Calculated properties

r²SCAN+rVV10 gives Ta<sub>2</sub>CSeTe (space group No. 156) a formation energy from the elements of -0.74 eV atom⁻¹.
DFT (LDA) predicts that Sr<sub>4</sub>Sb<sub>2</sub>Se (space group No. 139) has a formation energy from the elements of -1.26 eV atom⁻¹.
DFT-PBEsol gives Fe<sub>9</sub>Y<sub>2</sub>La (space group No. 166) a formation energy from the elements of -0.01 eV atom⁻¹.
mBEEF predicts that Al<sub>4</sub>Au<sub>3</sub>La<sub>2</sub>Ge (space group No. 115) (remark: doubtful: it includes the strain energy of another functional's geometry) has a formation energy from the elements of -0.89 eV atom⁻¹.
revTPSS gives NiSc<sub>2</sub>Mg (space group No. 123) (remark: doubtful: it includes the strain energy of another functional's geometry) a formation energy from the elements of -0.25 eV atom⁻¹.
PET-OMat-S (machine-learned potential) gives iron diboride (space group No. 191) a formation energy from the elements of -0.08 eV atom⁻¹.
rVV10 gives BiSnAg (space group No. 107) a formation energy from the elements of 0.07 eV atom⁻¹.
DFT-PBEsol gives DyBaO<sub>6</sub>I (space group No. 149) a formation energy from the elements of -2.03 eV atom⁻¹.
vdW-DF3-opt1 gives ZnMgC (space group No. 93) a formation energy from the elements of 0.38 eV atom⁻¹.
rVV10 predicts that Sr2SI2 (space group R-3m) has a formation energy from the elements of -2.16 eV atom⁻¹.
PET-MAD-S 1.6 (machine-learned potential) gives mercuric chloride (space group No. 62) (remark: doubtful: it includes the strain energy of another functional's geometry) a formation energy from the elements of -0.80 eV atom⁻¹. In experiments on HgCl2 (Pnma), the formation enthalpy is -224.3 kJ/mol (orthorhombic).
DFT-PBEsol gives BiFeO<sub>4</sub> (space group No. 109) a formation energy from the elements of -1.11 eV atom⁻¹.
SevenNet-0 (machine-learned potential) predicts that La<sub>5</sub>BaSe<sub>8</sub> (space group No. 82) has a formation energy from the elements of -2.07 eV atom⁻¹.
DFT-r2SCAN gives Sc2NO (space group R-3m) a formation energy from the elements of -2.80 eV atom⁻¹.
LAK predicts that Pb<sub>3</sub>MgS<sub>4</sub> (space group No. 166) (remark: doubtful: it includes the strain energy of another functional's geometry) has a formation energy from the elements of -0.90 eV atom⁻¹.
TM predicts that Mg6FeS6O2 (space group I4/mmm) has a formation energy from the elements of -1.40 eV atom⁻¹.
DFT-r2SCAN gives strontium tungstate (space group No. 141) a formation energy from the elements of -2.84 eV atom⁻¹. As measured, SrWO4 (tetragonal, I41/a) has a formation enthalpy of -1639.7 kJ/mol (298 K).
SevenNet-l3i5 (machine-learned potential) gives Al<sub>3</sub>Co<sub>8</sub>Mg<sub>4</sub>Si (space group No. 221) a formation energy from the elements of -0.29 eV atom⁻¹.
vdW-DF2 predicts that Cs2InCl5 (space group P4/mmm) has a formation energy from the elements of -1.83 eV atom⁻¹.
PET-OMat-S (machine-learned potential) gives ordered In<sub>0.5</sub>Ga<sub>0.5</sub>Al<sub>2</sub>NAs<sub>2</sub> (space group No. 12) a formation energy from the elements of -0.15 eV atom⁻¹.
DFT-PBEsol predicts that ordered Cs<sub>0.5</sub>K<sub>1.5</sub>S (space group No. 72) has a formation energy from the elements of -1.07 eV atom⁻¹.
DFT-r2SCAN gives AlLa<sub>2</sub>Te (space group No. 166) a formation energy from the elements of -1.00 eV atom⁻¹.
DFT-PBEsol gives Ga<sub>4</sub>NiLa<sub>2</sub>Ge<sub>2</sub> (space group No. 139) a formation energy from the elements of -0.62 eV atom⁻¹.
optB88-vdW predicts that AlFeLa<sub>2</sub>O<sub>6</sub> (space group No. 12) (remark: doubtful: it includes the strain energy of another functional's geometry) has a formation energy from the elements of -3.29 eV atom⁻¹.